| Formula | System | Theory | Remark | Result |
|---|---|---|---|---|
| reaction Al(EtCp)Cl* → Al(EtCp)* + Cl* on Al/Ni-terminated NiAl(110) | - | harmonic transition-state theory on RPBE//rev-vdW-DF2 | - | log10 k_fwd (s⁻¹) at 200 °C 11.0; log10 k_fwd (s⁻¹) at 300 °C 11.2; log10 k_fwd (s⁻¹) at 400 °C 11.4; log₁₀(k_−1/s⁻¹), reverse step, per site with θ = 1 for each reacting adsorbate, T = 300 °C 11.3 |
| surface step AlH₃Cl* + Rh(CO)₂* → RhH(CO)₂* + AlH₂Cl* on the Al/Rh-terminated (110) face of RhAl | - | harmonic transition-state theory on r²SCAN+rVV10//rev-vdW-DF2 | the same calculation in rev-vdW-DF2 missed its lab check on barriers; the saddle has no imaginary mode on a rigid slab | log10 of the forward rate constant in s⁻¹ at 200 °C, per site at unit coverages 0.7; log10 of the forward rate constant in s⁻¹ at 300 °C, per site at unit coverages 2.9; log10 of the forward rate constant in s⁻¹ at 400 °C, per site at unit coverages 4.4; log₁₀(k_−1/s⁻¹), reverse step, per site with θ = 1 for each reacting adsorbate, T = 300 °C 0.8 |
| reaction C2* → 2 C* on Ru(0001) precovered with 11.8 F per nm² | slab area 1.02 × 10⁻¹⁴ cm² per cell | harmonic transition-state theory on r²SCAN+rVV10//rev-vdW-DF2 | the same calculation in rev-vdW-DF2 missed its lab check on clean surfaces' barriers; the layer rearranges into a higher form than its reference, and a lower one may exist; the barrier may be too high, as the path starts above the reactants' lowest state | log10 k_fwd (s⁻¹) at 200 °C -7.0; log10 k_fwd (s⁻¹) at 300 °C -3.5; log10 k_fwd (s⁻¹) at 400 °C -1.0 |
| CH₂C(O)CHCCH* fragmentation step giving CH₂C(O)CHC* + CH* on an Mo(110) slab | - | harmonic transition-state theory on rev-vdW-DF2 | this method missed its lab check on barriers | log10 k_fwd (s⁻¹) at 200 °C 4.4; log10 k_fwd (s⁻¹) at 300 °C 6.0; log10 k_fwd (s⁻¹) at 400 °C 7.1; log₁₀(k_−1/s⁻¹), reverse step, per site with θ = 1 for each reacting adsorbate, T = 300 °C 2.5 |